Computed values

Task: estimate the r²SCAN+rVV10 result for an inhibitor layer of acetylacetone (enol) (bound by Hacac + OH* → C5H7O2* + H2O) on methylated amorphous SiO2 with 2.8 × 10¹⁴ Si-CH3/cm² and 1.4 × 10¹⁴ OH/cm² (SiOCH model) (1.45 nm² of surface per supercell) (remark: this method missed its lab check on layers' densities and losses; another form might fill its gaps; one patch of a glass that a learned potential made; the slab may have a lower form; this layer may not form).
Answer: saturation coverage (until sites run out or further molecules gain over 0.8 eV less than the first) 0.7 molecules per nm²

Task: estimate the PBE0-D3(BJ)//ωB97X-D3(BJ) result for gaseous MoOCl2 (name: dichlorooxomolybdenum) (remark: not checked against measurements).
Answer: vertical ionization energy 9.53 eV, adiabatic ionization energy 9.20 eV, vertical electron affinity 1.87 eV, adiabatic electron affinity 1.97 eV and anion vertical detachment energy 2.06 eV

Q: What does r²SCAN+rVV10 give for zinc blende Al0.75Sc0.25N with Hf on 8.33% of the cation sites and C on 8.33% of the anion sites (stress-free, one quasi-random Al32Sc12Hf4C4N44 cell) (remark: not checked against measurements)?
A: The lattice constant a is 4.552 Å.

Q: What does r²SCAN+rVV10//rev-vdW-DF2 give for CH3C(CH3)N* dissociation to CH3C(CH2)N* + H* over ε-TaN(10-11) with N termination (remark: the same calculation in rev-vdW-DF2 missed its lab check)?
A: The activation barrier from the adsorbed reactant is 0.65 eV.

Task: estimate the r²SCAN on HSE06 geometries result for a Mn(Ga) center in monoclinic indium gallium zinc oxide (space group P2/m, #10) (Ga and Zn ordered in rows, charge 0, spin 2, about Cs symmetry, nucleus: In with 6 O at 2.14 to 2.25 Å, 3.63 Å from the atom with the most spin, mean of 2 alike) (remark: the sign means little, as η is near 1).
Answer: quadrupole coupling eQVzz/h of ¹¹⁵In -153 MHz

Task: estimate the RPBE result for the Σ29 [001](730) STGB in FCC Cu (remark: the same calculation in r2SCAN missed its lab check).
Answer: grain boundary energy 0.878 J/m²

Q: What does ωB97M-V//ωB97X-D3(BJ) give for gas-phase dissociative attachment (e + BF3(OH2) → F + BF2(OH2)⁻, anion made up of weakly associated fragments) (remark: not checked against measurements)?
A: The thermochemical threshold energy at 0 K is 5.80 eV.

Q: What does r²SCAN+rVV10 give for one CO molecule in hydrogen-containing amorphous carbon (36 at.% H, cell formula C96H54) (at the TS, bottleneck of one cell, d(center–nearest atom) = 1.75 Å in the unperturbed host, guest–host d_min = 1.78 Å for O···H) (remark: the glass is a bond-switching model; for the intact gas, which may also react with the glass)?
A: The Bader charge of the molecule is -0.16 e, the bond length in the molecule is 1.157 Å, the largest displacement of an atom of the glass is 0.54 Å and the strain energy of the glass is 0.48 eV.

Task: estimate the r²SCAN+rVV10 result for the band of the Zn-F stretch of F bonded to two Zn (mixed with the antisymmetric Zn-F stretch of F bonded to two Zn; antisymmetric Zn-F stretch of F bonded to three Zn; one mode per cell) on fluorinated wurtzite ZnO(10-10), with 11.9 F per nm² (computational cell 1.3 nm² in area) (remark: such values missed their lab check in r2SCAN+rVV10).
Answer: harmonic wavenumber 408 cm-1

Q: What does CCSD(T)//ωB97X-D3(BJ) give for the process e⁻ + HfF(NH2) → HfF⁻ + NH2 (DEA, gas phase) (remark: not checked against measurements; the spin-orbit correction may lower a closed shell slightly too much)?
A: The thermochemical threshold energy at 0 K is 4.33 eV.

Task: estimate the r²SCAN result for an O atom (neighbours Ga at 1.94 Å (which has 5 O), Zn at 2.02 Å (4 O), Ga at 2.03 Å (4 O), In at 2.31 Å (4 O); 1.83 Å from the defect) at an O vacancy holding one H (charge 0; as H on metal; the missing O was bonded to 1 In and 2 Ga; nearest metals In at 1.5 Å, Ga at 1.8 Å, Zn at 2.3 Å, Ga at 2.8 Å and Zn at 3.7 Å) in amorphous In-Ga-Zn oxide (In:Ga:Zn = 1:2:1) (remark: a learned potential made the glass; this form is never the stable one in HSE06).
Answer: net s spin on the atom (in its PAW sphere) 0.005 electrons and net p spin on the atom (in its PAW sphere) 0.071 electrons

Q: What does LAK on r²SCAN geometries give for an O atom (bonded to 1 In, 1 Ga and 1 Zn; 3.80 Å from the defect) at interstitial H (charge -1; as a hydroxyl; nearest metals In at 2.6 Å, In at 2.6 Å, Ga at 2.7 Å, Zn at 2.8 Å and In at 3.1 Å) in non-crystalline In–Ga–Zn oxide with [In]:[Ga]:[Zn] = 3:1:2 (remark: such values missed their lab check; a learned potential made the glass; it may ionize in a larger cell; metals trap two of the electrons, and in HSE06 such forms are almost never as stable as charge +1)?
A: The quadrupole coupling C_Q of ¹⁷O is 3.93 MHz.

Q: What does r²SCAN give for Hf on Si's site next to Si on N's site in β-Si3N4 (space group P63/m) (charge +3, Cs symmetry, local vibrational mode: the 3rd highest of 3 found about its light atoms, mostly of atoms other than the defect's Si, in a phonon gap) (remark: its lab check passed, but had no case like this; further local modes may be missing; may lie within the host's longitudinal optical band)?
A: The harmonic wavenumber is 762 cm-1 and the harmonic wavenumber (³⁰Si in place of ²⁸Si at the defect's Si) is 762 cm-1.

Q: What does CCSD(T)//ωB97X-D3(BJ) give for the formation of the O⁺/RuF4⁻ ion pair in electron collisions with free RuOF4 molecules (remark: not checked against measurements; a large triples correction)?
A: The thermochemical threshold energy at 0 K is 12.54 eV.

Task: estimate the rev-vdW-DF2//r²SCAN+rVV10 result for the reaction HfCp(NMe2)3 → C11H22HfN3* + H* (by C-H scission; HfCp(NMe2)3 = (cyclopentadienyl)tris(dimethylamido)hafnium) at a full inhibitor layer of CF3COOH (bound by CF3COOH → C2O2F3* + ½ H2; 6.3 per nm²) on pristine Ru(0001) (1.57 nm² of surface per supercell) (remark: not checked against measurements; from a constrained structure, not a true saddle; the inhibitors move aside, over an unknown barrier).
Answer: transition-state energy (relative to the separated reactants) 4.90 eV and shift of the transition-state energy by the inhibitor (inhibited less uninhibited surface, each at its best site) 7.23 eV

Q: What does HSE06 ΔSCF on r²SCAN+rVV10 geometries give for a Ge atom (bonded to 4 F, and to O of the surface) of intact adsorbed GeF4 on hydroxyl-covered (0001) face of alpha-Al2O3 bearing 15.3 bridged OH groups per square nanometre (θ = 0.73 nm⁻²) (remark: not checked against measurements; a 3p hole stands in for the 3d one; less sure, as electrons probably drifted into a level that the hole pulls down)?
A: The core-level Ge 3d5/2 binding-energy shift (relative to Ge bonded to 4 F in gaseous GeF4) is -3.75 eV.

Q: What does r²SCAN give for a Zn atom (bonded to 4 O; 3.60 Å from the defect) at interstitial H (charge -1; as H on metal; nearest metals Zn at 1.7 Å, Zn at 1.7 Å, Zn at 2.6 Å, Zn at 2.6 Å and Zn at 2.7 Å) in a-In-Zn-O (cation ratio In:Zn = 1:3) (remark: not checked against measurements; a learned potential made the glass; usually not the lowest form at this charge; without the cell's charged background, about 0.2 eV higher per unit of positive charge; with the core hole its sign may differ)?
A: The initial-state Zn 1s binding-energy shift (relative to its element's mean in the defect-free film) is 0.06 eV and the initial-state Zn 1s binding-energy shift (relative to the same atom without the defect) is -0.03 eV.

Q: What does rev-vdW-DF2 give for benzotriazole adsorbed on bare β-Mo2N(001) (molecular adsorption, coverage 0.69 nm⁻²) (remark: the same calculation in r2SCAN+rVV10 missed its lab check; the surface is metastable, as it has a lower form)?
A: The adsorption energy (negative if bound) is -2.81 eV.

Q: What does HSE06 on r²SCAN geometries give for an In atom (neighbours O at 2.08, 2.09, 2.12, 2.14 and 2.24 Å; nearest metal Zn at 3.12 Å; 4.13 Å from the defect) at an O vacancy (charge +1; the missing O was bonded to 1 In and 2 Ga; nearest metals Ga at 1.8 Å, In at 1.9 Å, Ga at 2.8 Å, Ga at 3.2 Å and Ga at 3.6 Å) in non-crystalline In–Ga–Zn oxide with [In]:[Ga]:[Zn] = 2:3:1 (remark: a learned potential made the glass; this form is never the stable one in HSE06)?
A: The net s spin on the atom (in its PAW sphere) is -0.001 electrons, the net p spin on the atom (in its PAW sphere) is -0.001 electrons and the net d spin on the atom (in its PAW sphere) is 0.000 electrons.

Q: What does HSE06 on r²SCAN+rVV10 geometries give for cubic zinc-blende GaN with 12.5% of the cations substituted by Ca and 12.5% by Hf (0 GPa, Ga36Ca6Hf6N48 quasirandom supercell, single configuration) (remark: not checked against measurements)?
A: The energy relative to the wurtzite phase is 41.8 meV per formula unit.

Q: What does PBEsol ΔSCF on r²SCAN+rVV10 geometries give for a C atom (bonded to H, O and 2 C) of intact adsorbed AlMe2(OiPr) on clean TiN(100) (θ = 0.86 nm⁻²) (remark: not checked against measurements; the hole is probably overscreened in this small cell)?
A: The core-level C 1s binding-energy shift (relative to C bonded to H, O and 2 C in gaseous AlMe2(OiPr), after adding the adsorbate-free surface's work function) is -1.34 eV.

Task: estimate the GGA-PBEsol result for rs-BaO (stress-free, space group Fm-3m) (remark: not checked against measurements).
Answer: lowest zone-center optical phonon (16-atom cell, no LO-TO splitting) 58 cm-1 and highest zone-center optical phonon (16-atom cell, no LO-TO splitting) 379 cm-1

Task: estimate the ωB97X-D3(BJ) result for gaseous InFCl⁻ (singlet, anion of: chlorofluoroindium).
Answer: In-F distance 2.068 Å, In-Cl distance 2.560 Å and Cl-In-F angle 97 degrees

Q: What does scalar-relativistic Hartree-Fock give for the isolated neutral Mn–W diatomic system (lowest-energy state found, zero impact parameter, as a function of c.m. collision energy) (remark: not checked against measurements)?
A: The distance of closest approach (at 300 eV) is 0.843 Å, the distance of closest approach (at 1000 eV) is 0.635 Å and the distance of closest approach (at 3000 eV) is 0.4588 Å.

Task: estimate the r²SCAN-D4//ωB97X-D3(BJ) result for H-atom loss on electron ionization of gaseous GeHI (products: GeI⁺ + H + 2 e⁻) (remark: not checked against measurements).
Answer: thermochemical threshold energy at 0 K 9.96 eV

Q: What does r²SCAN with HSE06 band edges give for N on O's site in HfO2 (space group P42/nmc) (in the growth that favours it most, with chemical potentials relative to the elements of -1.03 eV for N and -3.99 eV for O) (remark: not checked against measurements)?
A: The formation energy with Fermi level in mid gap is 1.23 eV.

Task: estimate the ωB97M-V/SMD//B3LYP-D4 result for aqueous Si–Br bond breaking by H2O with NH3 as promoter in Si(SiH3)3–Br (cluster model for Si following halogen-based etching) (3 additional explicit water molecules, 1 M etchant, direct pathway without adduct formation) (remark: this method missed its lab check; the change with temperature is unreliable; rough, as its top isn't a saddle).
Answer: Gibbs energy barrier at 80 °C (largest rise from the reactants or any minimum reached first) 39.8 kJ/mol and log10 of the Eyring rate per bond in s⁻¹ (80 °C, 1 mol/L of etchant) 7.0

Q: What does LC-ωPBE-D3(BJ)/SMD//B3LYP-D4 give for the reaction in water in which HF, acting with H3PO4, cleaves the Si–O bond of a Si(OH)3-OSiH3 cluster used to model SiO2 (associative route in 1 M pre-associated etchant with 3 extra explicit solvent waters) (remark: this method missed its lab check)?
A: The Gibbs energy barrier at 25 °C (largest rise from the reactants or any minimum reached first) is 52.8 kJ/mol and the log10 of the Eyring rate per bond in s⁻¹ (25 °C, 1 mol/L of preassociated etchant) is 3.5.

Task: estimate the HSE06+D3(BJ)//r²SCAN+rVV10 result for Ta6 cluster adsorbed on monolayer WS2 (prior to any reaction with the substrate) (remark: the same calculation in r2SCAN+rVV10 missed its lab check; rests on an intact structure that is metastable against reacting with the surface; the flat form isn't level).
Answer: energy of the heaped or upright form less the flat-lying form -3.70 eV

Task: estimate the ωB97M-V/C-PCM//B3LYP-D4 result for the aqueous cleavage of the Si-Si bond of SiH3-SiH3 (a cluster model of silicon) by HO2⁻ (keeping its O-O bond) (3 further explicit waters, etchant at 1 mol/L, associative path) (remark: this method missed its lab check).
Answer: Gibbs energy barrier at 25 °C (largest rise from the reactants or any minimum reached first) 48.3 kJ/mol and log10 of the Eyring rate per bond in s⁻¹ (25 °C, 1 mol/L of etchant) 4.3

Task: estimate the harmonic transition-state theory on rev-vdW-DF2 result for the surface reaction SiF4_ads → SiF3_ads + F_ads on single-crystal Mo(110) (remark: this method missed its lab check on barriers; the saddle is mainly another motion than the bond's breaking).
Answer: log10 of the forward rate constant in s⁻¹ (200 °C) 10.4, log10 of the forward rate constant in s⁻¹ (300 °C) 10.7, log10 of the forward rate constant in s⁻¹ (400 °C) 10.8, log10 of the backward rate constant in s⁻¹ (300 °C, per site at unit coverages) 2.9 and log10 of the reaction probability per collision from the gas (300 °C) -2.5

Q: What does rev-vdW-DF2//r²SCAN+rVV10 give for the reaction Br(g) → Br(surface) on initially bare Al(110), after adsorbing 2.2 Br per nm² (0.90 nm² cell) (remark: r2SCAN+rVV10 missed its lab check)?
A: The mean reaction energy (from zero up to this coverage) is -3.25 eV.